1. Lu₄IrCuZn₂(101̄0) surface (space group R3̄m), slab thickness = 6.9 Å: DFT-PBEsol surface energy 1.52 J/m2
2. TiGaSb(100) surface (space group Fdd2), slab thickness = 5.3 Å: DFT-PBE surface energy 0.67 J/m2
3. rock-salt hafnium(IV) carbide(001) surface, slab thickness = 6.9 Å: DFT-PBEsol (remark: doubtful: it includes the strain energy of another functional's geometry) surface energy 1.99 J/m2 [measured: HfC (phase not stated): mean surface energy = 2.13 J/m² (1723 K, multiphase equilibrium)]
4. ZrSiC2 (space group P63mc), (11-20) surface, 8.2 Å film: PET-OMAD-S (machine-learned potential) (remark: doubtful: the cells may differ in a second way, such as a distortion that only some of them made, so their differences needn't come from the stated change) surface energy 1.13 J/m2
5. MnCo₃(111) surface (space group Pm3̄m), slab thickness = 7.9 Å: PET-OMat-S (machine-learned potential) surface energy 2.33 J/m2
6. ZrTiO₄ (zirconium titanate) (space group C2/m), (100) surface plane, slab thickness = 5.1 Å: DFT-PBEsol surface energy 1.19 J/m2
7. TiNb₄AlC₂(112̄0) surface (space group P6̄m2), slab thickness = 4.6 Å: DFT-PBEsol surface energy 2.75 J/m2
8. PtBi₂ (platinum dibismuthide) (space group I4/mmm), (100) surface plane, slab thickness = 5.1 Å: DFT-PBEsol surface energy 0.79 J/m2
9. Cd₂SnO₄ (dicadmium stannate) (space group Pbam), (010) surface plane, slab thickness = 5.0 Å: MACE-MPA-0 (machine-learned potential) surface energy 0.82 J/m2
10. alpha-cadmium(II) sulfate(100) surface, slab thickness = 9.9 Å: DFT-PBE surface energy 0.31 J/m2
11. CoPtCu (space group P3m1), (11-20) surface, 5.3 Å film: SevenNet-l3i5 (machine-learned potential) surface energy 1.78 J/m2
12. ScTaO4 (space group C2/m), (001) surface, 13.0 Å film: MACE-MPA-0 (machine-learned potential) surface energy 0.63 J/m2
13. Ga₂Al₃P₂As₃(100) surface (space group Imm2), slab thickness = 6.0 Å: DFT-PBEsol (remark: doubtful: it includes the strain energy of another functional's geometry) surface energy 0.92 J/m2
14. Si₂CGe(112̄0) surface (space group R3m), slab thickness = 6.7 Å: DFT (LDA) (remark: doubtful: it includes the strain energy of another functional's geometry) surface energy 0.93 J/m2
15. rock-salt yttrium monobismuthide(001) surface (space group Fm3̄m), slab thickness = 9.5 Å: DFT-PBE surface energy 0.49 J/m2
16. ScVSi4 (space group F222), (110) surface, 6.2 Å film: DFT-r2SCAN (remark: doubtful: it includes the strain energy of another functional's geometry) surface energy 1.84 J/m2
17. MnFe2 (space group P-3m1), (10-10) surface, 13.6 Å film: MEAM (force field) surface energy 2.09 J/m2
18. Co₃Cu(100) surface (space group I4/mmm), slab thickness = 3.5 Å: MEAM (force field) surface energy 1.77 J/m2
19. KMgSb (space group P4/nmm), (100) surface, 9.7 Å film: DFT-PBE surface energy 0.41 J/m2
20. TiZnTe4 (space group P2/m), (100) surface, 5.9 Å film: DFT-PBEsol surface energy 0.20 J/m2
21. FeB-type TiSi (space group Pnma), (100) surface, 6.4 Å film: DFT (LDA) surface energy 2.70 J/m2
22. TaGe₂ (tantalum digermanide) (space group P6₂22), (0001) surface plane, slab thickness = 9.0 Å: rVV10 (remark: doubtful: it includes the strain energy of another functional's geometry) surface energy 1.71 J/m2
23. fcc calcium metal(110) surface (space group Fm3̄m), slab thickness = 5.8 Å: WC (remark: doubtful: it includes the strain energy of another functional's geometry) surface energy 0.59 J/m2
24. InCu₂Sb(112̄0) surface (space group P6̄m2), slab thickness = 8.4 Å: r2SCAN+rVV10 surface energy 1.11 J/m2